First-principles data

formula, space group, system, functional, result
Nb₂Ta₂Ti₂C₃, "C2/m, No. 12", +1.5% biaxial strain in the (001) plane, r2SCAN meta-GGA, d_max from Ta to its first coordination shell 2.197 Å; out-of-plane strain ε⊥ for the (001) orientation -1.095 %
Ta₂SrO₆, "C2/m, No. 12", +0.5% biaxial strain in the (100) plane, HSE06 hybrid DFT, d_max from Ta to its first coordination shell 2.210 Å; out-of-plane strain ε⊥ for the (100) orientation -0.334 %